Simulation summary

Task: estimate the r²SCAN result for an O atom (bonded to 3 In and 1 Zn at 1.98 to 2.19 Å) in a-InGaZnO4 cooled at a rate of 3 × 10¹² K/s (defect-free, melt-quenched sample 7) (remark: such values missed their lab check; a learned potential made the glass).
Answer: NQCC C_Q for ¹⁷O 1.23 MHz and η (EFG) 0.21

Q: What does PBEsol on HSE06 geometries give for the (B_Si–As_Si) defect complex in α-quartz silicon(IV) oxide (charge +1, spin 1/2, about C1 symmetry, nucleus: O with 2 Si at 1.61 to 1.63 Å, 2.63 Å from the atom with the most spin) (remark: HSE06, which gave the structure, may spread the hole too far)?
A: The ¹⁷O A_iso is -7.11 MHz, the b(¹⁷O) in A∥ = a + 2b is -9.00 MHz, the ¹⁷O NQCC is -5.03 MHz and the spin density integrated over the atom's Voronoi cell is 0.055 electrons.

Task: estimate the HSE06 on r2SCAN+rVV10 geometries result for polar orthorhombic (Pca21) HfO2 with Ca on 3.12% of the cation sites and compensating vacancies on 1.56% of the O sites ((111) film with ε_xx = ε_yy = +2% in the film plane, one Hf31CaO63 SQS supercell, homogeneous reversal via space group Pbcm, O atoms traversing the cation planes) (remark: not checked against measurements).
Answer: ferroelectric switching barrier 194.5 meV per formula unit

Q: What does a collision-limit estimate on PBE0-D3(BJ) give for the gas-phase reaction ZnCl(acac) → ZnCl + acac (acac: acetylacetonato) (remark: not checked against measurements)?
A: The upper-limit estimate of log10(k_∞ / s⁻¹) at T = 200 °C is -23.6, the upper-limit estimate of log10(k_∞ / s⁻¹) at T = 300 °C is -16.0 and the upper-limit estimate of log10(k_∞ / s⁻¹) at T = 400 °C is -10.7.